Simulation summary

Cl substituting for N (ClN) in anti-ReO3 Cu3N (substitution level 1/8) was studied in DFT-HSE06, where its substitution energy equals 0.9 eV.

Within DFT-r2SCAN, Pd4Au3Al in Fmmm is found to have a lattice constant a of 5.817 Å, a lattice constant b of 5.821 Å, a lattice constant c of 14.85 Å, a density of 13.79 g/cm³, a mean distance to the nearest neighbour of 2.736 Å and a mean distance from Pd to its 12 nearest neighbours of 2.818 Å.

Neutral Xe in an interstitial position (Xe_{i}) in rhombohedral MnCr2GeSe6 in R3, #146 (calculated in a cell of 30 atoms) was studied in r²SCAN+rVV10, where its density of states within about 0.4 eV of the Fermi level equals 0.316 states/eV per atom, its spin polarisation near the Fermi level equals 58.13 %, its net spin moment of the cell equals 29.37 μB and its largest spin moment on one atom equals 4.239 μB.

Br substituting for Te (site 2 of 5) in Pb5Cd2Se2Te5 in Cm (1 in 15) was studied in DFT-PBEsol, where its calculated widest gap near the Fermi level equals 0.327 eV and its calculated gap between filled and empty levels equals 0.000 eV.

A 2D form of In4S2Se3Te was studied in HISS+SOC, where its calculated widest gap near the Fermi level equals 1.030 eV and its calculated gap between filled and empty levels equals 1.030 eV.

A (010)-oriented surface of orthorhombic NaO3 in Imm2, #44 (film 8.1 angstroms in thickness) was studied in vdW-DF, where its work function equals 5.4 eV.

Within DFT-PBEsol, a neutral missing In atom (VIn) (site 1 of 2) in monoclinic YScIn2N4 in P2/m, #10 (32-atom supercell, referenced to the pure elements) is found to have a formation energy of 5.3 eV.

Within r²SCAN+rVV10, N substituting for O in Sr2ScRuO6 in R-3 (1 in 18) (remark: not the ground state) is found to have a net spin moment of the cell of 6 μB and a largest spin moment on one atom of 1.742 μB.

monoclinic WInO4 in P2_1/c, #14 was studied in PET-OMAD-S (machine-learned potential), where its volume equals 12 Å³/atom.

A neutral P self-interstitial (P_{i}) in hexagonal LiSrP in P6_3/mmc, #194 (24-atom supercell, referenced to the pure elements) was studied in DFT (LDA) (remark: doubtful: it includes the strain energy of another functional's geometry), where its formation energy equals 0.9 eV.

Within DFT-r2SCAN, a neutral missing Y atom (VY) (14-fold site) in hexagonal Y6NiSn2 in P-62m, #189 (27-atom supercell, referenced to the pure elements) is found to have a formation energy of 1.8 eV.

Within DFT-r2SCAN, Cl substituting for Te (ClTe) (site 3 of 4) in monoclinic CsTe4 in P2_1/c, #14 (substitution level 1/32) (remark: doubtful: the result may have an error that comes from the set-up or the analysis) is found to have a mean distance from the doped site to its 5 nearest neighbours of 3.418 Å.